Simulation summary

Task: estimate the r²SCAN result for a neutral Ni vacancy (site 2 of 3) in Fe2CoNi5 (space group Pbam) (32-atom cell).
Answer: density of states within about 0.4 eV of the Fermi level 0.581 states/eV per atom, spin polarisation near the Fermi level -52.96 %, net spin moment of the cell 44.4 μB and largest spin moment on one atom 3.181 μB

Q: What does HSE give for a neutral Y vacancy defect (v<sub>Y</sub>) (next to 12 Cu, 1 Mg and 3 Y) in Cu<sub>8</sub>MgY<sub>3</sub> (space group Cm) (36-atom cell)?
A: The density of states within about 0.4 eV of the Fermi level is 0.473 states/eV per atom.

Task: estimate the PBEsol+SOC result for Rh<sub>5</sub>Ru<sub>7</sub> (space group P-6m2).
Answer: density of states within about 0.4 eV of the Fermi level 1.037 states/eV per atom

Q: What does GGA-PBEsol give for Co5Cu2 (space group R-3m)?
A: The density of states within about 0.4 eV of the Fermi level is 0.930 states/eV per atom, the spin polarisation near the Fermi level is -59.02 % and the largest spin moment on one atom is 1.642 μB.

Q: What does mBEEF give for neutral H in an interstitial position (H<sub>i</sub>) in A15 SiW<sub>3</sub> (32-atom cell)?
A: The density of states within about 0.4 eV of the Fermi level is 0.424 states/eV per atom.

Task: estimate the GGA-PBEsol result for Nb4ZnAlC2 (space group P-6m2).
Answer: density of states within about 0.4 eV of the Fermi level 0.433 states/eV per atom

Q: What does LDA give for monoclinic ReW4S9Te (space group Cm, no. 8)?
A: The density of states within about 0.4 eV of the Fermi level is 0.343 states/eV per atom and the largest spin moment on one atom is 0.006 μB.

Task: estimate the r²SCAN+D3(BJ) result for PSe<sub>2</sub>Sn<sub>2</sub> (space group C2/m).
Answer: density of states within about 0.4 eV of the Fermi level 0.221 states/eV per atom

Q: What does HSE give for Be substituting for Au in Au (space group Im-3m) (1 in 32)?
A: The density of states within about 0.4 eV of the Fermi level is 0.243 states/eV per atom.

Q: What does GGA-PBEsol give for a Cd-on-Al substitution (Cd<sub>Al</sub>) (next to 7 Al and 5 W) in Al<sub>8</sub>MoW<sub>2</sub> (space group C2/m) (1 in 24)?
A: The density of states within about 0.4 eV of the Fermi level is 0.264 states/eV per atom.

Q: What does HISS give for a Co-on-Ni substitution (Co<sub>Ni</sub>) (site 1 of 2) in FeNi<sub>6</sub>Pd (space group P-6m2) (1 in 18)?
A: The density of states within about 0.4 eV of the Fermi level is 0.208 states/eV per atom, the spin polarisation near the Fermi level is -15.79 %, the net spin moment of the cell is 28.34 μB and the largest spin moment on one atom is 3.392 μB.

Task: estimate the HSE result for B<sub>4</sub>Pr (space group P4/mbm).
Answer: density of states within about 0.4 eV of the Fermi level 0.102 states/eV per atom, spin polarisation near the Fermi level -5.13 % and largest spin moment on one atom 1.947 μB

Q: What does HSE give for a neutral vanadium-on-W antisite defect (site 2 of 2) in N<sub>5</sub>V<sub>2</sub>W<sub>3</sub> (space group P-6m2) (40-atom cell)?
A: The density of states within about 0.4 eV of the Fermi level is 0.332 states/eV per atom.

Q: What does SOGGA give for Sb<sub>3</sub>W<sub>2</sub> (space group C2/m)?
A: The density of states within about 0.4 eV of the Fermi level is 0.486 states/eV per atom.

Q: What does HSE give for a Cd-on-Al substitution (Cd<sub>Al</sub>) (site 1 of 3) in Al<sub>6</sub>Fe (space group Cmcm) (1 in 24)?
A: The density of states within about 0.4 eV of the Fermi level is 0.242 states/eV per atom.

Q: What does HSE give for a neutral Al vacancy defect (v<sub>Al</sub>) in AlCa<sub>5</sub>Zn<sub>2</sub> (space group Fmmm) (32-atom cell)?
A: The density of states within about 0.4 eV of the Fermi level is 0.661 states/eV per atom.

Task: estimate the SOGGA11 result for AsCu<sub>3</sub>Se<sub>4</sub> (space group I-42m).
Answer: density of states within about 0.4 eV of the Fermi level 0.388 states/eV per atom

Q: What does GGA-PBEsol give for Pt<sub>7</sub>Ru<sub>5</sub> (space group Cm)?
A: The density of states within about 0.4 eV of the Fermi level is 1.034 states/eV per atom.

Task: estimate the mBEEF result for As substituting for Si (site 3 of 3) in Ti13Si3 (space group Pmm2) (1 in 6).
Answer: density of states within about 0.4 eV of the Fermi level 1.054 states/eV per atom

Task: estimate the LDA result for a neutral Pd vacancy in ZrPdSb (space group Pnma) (24-atom cell).
Answer: density of states within about 0.4 eV of the Fermi level 0.536 states/eV per atom

Task: estimate the GGA-PBEsol result for Ru_Fe in iron platinum nickel nitride Fe2PtNiN (space group P4/mmm, no. 123) (1 in 12).
Answer: density of states within about 0.4 eV of the Fermi level 0.915 states/eV per atom, spin polarisation near the Fermi level -41.37 %, net spin moment of the cell 33.2 μB and largest spin moment on one atom 2.458 μB

Task: estimate the HSE result for a Pt-on-Ir substitution (Pt<sub>Ir</sub>) in IrMg<sub>5</sub>Pd<sub>4</sub> (space group P4/mmm) (1 in 4).
Answer: density of states within about 0.4 eV of the Fermi level 0.220 states/eV per atom

Task: estimate the GGA-PBEsol result for a La-on-W substitution (La<sub>W</sub>) in δ-NW (1 in 18).
Answer: density of states within about 0.4 eV of the Fermi level 0.405 states/eV per atom

Task: estimate the GGA-PBEsol result for a Ga-on-Co substitution (Ga<sub>Co</sub>) in CoGeMnRh (space group F-43m) (25% Ga).
Answer: density of states within about 0.4 eV of the Fermi level 0.493 states/eV per atom, spin polarisation near the Fermi level -3.80 %, net spin moment of the cell 19.33 μB and largest spin moment on one atom 3.391 μB

Task: estimate the r²SCAN+rVV10 result for a neutral Si vacancy in Cr5MnSi2 (space group P-4m2) (32-atom cell).
Answer: density of states within about 0.4 eV of the Fermi level 0.721 states/eV per atom

Q: What does r²SCAN+rVV10 give for GeMn<sub>4</sub>S<sub>8</sub> (space group F-43m)?
A: The density of states within about 0.4 eV of the Fermi level is 0.441 states/eV per atom, the spin polarisation near the Fermi level is 75.94 % and the largest spin moment on one atom is 3.787 μB.

Task: estimate the rVV10 result for SSeTi (space group Cmc2<sub>1</sub>).
Answer: density of states within about 0.4 eV of the Fermi level 0.379 states/eV per atom, shear modulus (Hill average) 20.35 GPa, Young's modulus (Hill average) 51.98 GPa and Poisson's ratio (Hill average) 0.277

Task: estimate the GGA-PBEsol result for a Nb-on-Hf substitution (Nb<sub>Hf</sub>) in HfN<sub>4</sub>Zr<sub>3</sub> (space group P-6m2) (1 in 4).
Answer: density of states within about 0.4 eV of the Fermi level 0.278 states/eV per atom

Task: estimate the HSE result for a neutral Au-on-Sn antisite (site 2 of 3) in AuCu5Sn3Bi3 (space group P3m1) (36-atom cell).
Answer: density of states within about 0.4 eV of the Fermi level 0.323 states/eV per atom

Task: estimate the HSE06+D3(BJ) result for TaSn2S4Se2 (space group P-3m1).
Answer: density of states within about 0.4 eV of the Fermi level 0.188 states/eV per atom

Task: estimate the GGA-PBEsol result for Ru substituting for Co (14-fold site) in Y2Co17 (space group R-3m) (1 in 34).
Answer: density of states within about 0.4 eV of the Fermi level 1.161 states/eV per atom, spin polarisation near the Fermi level -57.48 %, net spin moment of the cell 49.71 μB and largest spin moment on one atom 1.701 μB

Task: estimate the LDA result for a neutral Au vacancy defect (v<sub>Au</sub>) (next to 8 Ag and 4 Au) in Ag<sub>4</sub>Au<sub>5</sub>In<sub>2</sub> (space group Pbam) (44-atom cell).
Answer: density of states within about 0.4 eV of the Fermi level 0.290 states/eV per atom